DFT results

SnGeSeTe (R3m) was studied in r2SCAN+rVV10 (remark: doubtful: it includes the strain energy of another functional's geometry), where its formation energy equals -0.23 eV per atom.
Within DFT (LDA), the strontium manganese phosphide SrMn2P2 (P-3m1) is found to have a density of states within about 0.2 eV of the Fermi level of 0.769 states/eV per atom, a spin polarisation near the Fermi level of 1.28 % and a largest spin moment on one atom of 1.503 μB.